Computed values

compound	space group	theory	result
Hg2PbRb2Te4	C2/m	r²SCAN+rVV10 shifted to the HSE06 gap	refractive index at 589 nm (along c) 3.22; refractive index at 589 nm (perpendicular to the bc plane) 3.48; refractive index at 589 nm (along b) 3.74
InZnLa	P63/mmc	DFT (r2SCAN)	volume 25 Å³/atom